First-principles data

## alpha-ZnC2O4·2H2O
r²SCAN+rVV10 results
calculated direct band gap: 3.54 eV

## AgGa5Se8 (P-42m)
r²SCAN+rVV10 results
calculated direct band gap: 1.14 eV

## AlScMgO4 (Imma)
HSE06 hybrid DFT results
calculated direct band gap: 5.58 eV
calculated band-gap energy (incl. SOC): 5.58 eV

## VTl2BrCl5 (Imm2)
r²SCAN+U+rVV10 results
calculated direct band gap: 1.03 eV
calculated band-gap energy (incl. SOC): 0.77 eV

## Tl3La2DyTe6 (C2/m)
r²SCAN+rVV10 results
remark: 4f levels left out
calculated direct band gap: 1.54 eV

## CuH10As4O16 (P-1)
HSE06 hybrid DFT results
calculated direct band gap: 4.65 eV

## Mn2Fe3Ti(PO4)6 (P1)
HSE06 hybrid DFT results
calculated direct band gap: 1.23 eV

## C9H10BF3N3P (P21)
HSE06 hybrid DFT results
calculated direct band gap: 4.19 eV
calculated band-gap energy (incl. SOC): 4.14 eV

## CeLa3O4Cl4 (Pmm2)
HSE06 hybrid DFT results
calculated direct band gap: 3.55 eV

## RuCsS2 (C2/m)
r²SCAN+rVV10 results
calculated direct band gap: 0.29 eV

## CmAlH6 (R-3m)
HSE06 hybrid DFT results
calculated direct band gap: 3.31 eV
calculated band-gap energy (incl. SOC): 2.88 eV

## CrMgSr2N4 (Pmmn)
HSE06 hybrid DFT results
calculated direct band gap: 2.01 eV
calculated band-gap energy (incl. SOC): 1.97 eV

## TlHF2 (I4/mcm)
HSE06 hybrid DFT results
calculated direct band gap: 4.69 eV
calculated band-gap energy (incl. SOC): 4.45 eV
calculated direct band gap with SOC: 4.47 eV

## NiNb2O6 (C2/m)
HSE06 hybrid DFT results
calculated direct band gap: 3.35 eV
experiment: NiNb2O6 (columbite-type orthorhombic, Pbcn): band gap 2.2 eV

## C17H11Br2NO2 (P-1)
HSE06 hybrid DFT results
calculated direct band gap: 2.03 eV
calculated band-gap energy (incl. SOC): 1.93 eV

## MoCs4F7 (C2/m)
HSE06 hybrid DFT results
calculated direct band gap: 3.92 eV

## Ba3CeS7 (Imm2)
HSE06 hybrid DFT results
calculated direct band gap: 2.12 eV
calculated band-gap energy (incl. SOC): 1.92 eV
calculated direct band gap with SOC: 2.03 eV

## MnNaRb2O4 (P21/m)
r²SCAN+U results
calculated direct band gap: 2.25 eV

## CrMnLi2F6 (P1)
HSE06 hybrid DFT results
calculated direct band gap: 4.45 eV

## VHf2Sr3O9 (C2/m)
r²SCAN+U results
calculated direct band gap: 1.14 eV
calculated band-gap energy (incl. SOC): 1.14 eV

## La2PuN4 (Pbam)
HSE06 hybrid DFT results
calculated direct band gap: 1.72 eV

## Ga2Sr4O7 (P21/c)
HSE06 hybrid DFT results
calculated direct band gap: 4.79 eV
calculated band-gap energy (incl. SOC): 4.78 eV

## ScSiSe3 (R-3)
HSE06 hybrid DFT results
calculated direct band gap: 2.15 eV
calculated band-gap energy (incl. SOC): 2.02 eV

## Ga2BiS4 (P4/nnc)
HSE06 hybrid DFT results
calculated direct band gap: 3.44 eV
calculated band-gap energy (incl. SOC): 2.40 eV
calculated direct band gap with SOC: 2.61 eV

## ordered LiI0.25Br0.5Cl0.25 (Pmn21)
r²SCAN+rVV10 results
calculated direct band gap: 5.38 eV
calculated band-gap energy (incl. SOC): 5.15 eV

## SnPbCa2S4 (P2/m)
HSE06 hybrid DFT results
calculated direct band gap: 2.04 eV
calculated band-gap energy (incl. SOC): 1.81 eV
calculated direct band gap with SOC: 1.81 eV

## Na4P2Se6 (C2/m)
HSE06 hybrid DFT results
calculated direct band gap: 3.02 eV
calculated band-gap energy (incl. SOC): 2.73 eV

## VPaTlO5 (C2/c)
HSE06 hybrid DFT results
calculated direct band gap: 2.29 eV
calculated band-gap energy (incl. SOC): 2.21 eV

## C16H24N6O6S2 (P-1)
HSE06 hybrid DFT results
calculated direct band gap: 5.17 eV
calculated band-gap energy (incl. SOC): 5.04 eV

## AlAuGdLi (F-43m)
HSE06 hybrid DFT results
calculated direct band gap: 0.74 eV
calculated band-gap energy (incl. SOC): 0.47 eV

## ZrS2 (zirconium disulphide) (P63mc)
HSE06 hybrid DFT results
calculated direct band gap: 2.42 eV
calculated band-gap energy (incl. SOC): 1.77 eV
experiment: ZrS2 (P-3m1): band gap 1.82 eV

## C15H11NO3S (P-1)
HSE06 hybrid DFT results
calculated direct band gap: 3.14 eV
calculated band-gap energy (incl. SOC): 3.05 eV